Task: estimate the DFT-HSE06 result for Se$_3$TeZn$_4$ (Pmm2) (strained +3.6% in shear between [100] and [001]).
Answer: calculated minimum vertical band gap 2.171 eV

Task: estimate the PET-OMAD-S (machine-learned potential) result for PdSb$_2$ (Pnnm).
Answer: lowest optical phonon frequency at Γ (imaginary shown as negative) 66.54 cm^-1

Q: What does DFT-PBEsol give for CN$_2$NbW$_2$ (Imm2)?
A: The calculated E$_{gap}$ is 0.0 eV.

Q: What does DFT (LDA) give for As$_4$CdGe$_2$Zn (I$\bar{4}$)?
A: The lowest optical phonon frequency at Γ (imaginary shown as negative) is 53.83 cm^-1.

Q: What does DFT-HSE06 give for GeIO$_6$Sc (P312) (at the lattice parameters of ScPbIO$_6$)?
A: The calculated E$_{gap}$ is 3.4 eV.

Q: What does DFT-PBEsol give for HfSn$_2$Ta$_5$ (P$\bar{4}$m2)?
A: The ΔH$_f$ is -0.1 eV/atom.

Task: estimate the rMS-RPBEl result for Ca2Au (Cmce) (+0.5% uniaxial strain along [100]).
Answer: calculated E$_{gap}$ 0.0 eV

Task: estimate the r²SCAN-L result for BaCuZn$_3$ (I4mm) (at the lattice parameters of BaPtZn$_3$).
Answer: calculated E$_{gap}$ 0.0 eV

Task: estimate the vdW-DF3-opt1 result for Mo$_2$Nb$_3$ (I4/mmm).
Answer: electronic density of states near the Fermi level (within about 0.2 eV) 0.740 states/eV per atom

Task: estimate the DFT-PBEsol result for AlAs$_4$Ga$_2$In (Amm2).
Answer: ω$_{max}$(Γ) of the simulation cell 348.4 cm^-1 and excess enthalpy over a mechanical mixture of Amm2 In$_3$AlAs$_4$ and Amm2 Ga$_3$AlAs$_4$ 14.99 meV/atom

Q: What does revTPSS give for MgZnIn (P-62m)?
A: The ΔH$_f$ is 0.0 eV/atom.

Q: What does r²SCAN+D4 give for Ba2LiO2Br (R-3m) (remark: without LO-TO splitting)?
A: The highest phonon wavenumber at q = 0 (without LO–TO splitting) is 818 cm^-1.

Q: What does DFT-HSE06 give for Ga$_3$In$_2$N$_3$Sb$_2$ (R3m) (remark: doubtful)?
A: The electronic density of states near the Fermi level (within about 0.2 eV) is 0.130 states/eV per atom.

Task: estimate the DD-r²SCANH result for GeS2 (I-42d).
Answer: calculated E$_{gap}$ 4.1 eV
As measured, GeS2 (amorphous) has an optical gap of 3.07 eV.

Q: What does r²SCAN+SOC give for PdRuSc$_2$ (P4/mmm)?
A: The calculated E$_{gap}$ is 0.0 eV.

Q: What does DFT-PBEsol give for Sr2Li2CoO2S2 (I4/mmm)?
A: The cell volume per atom is 15 Å³/atom.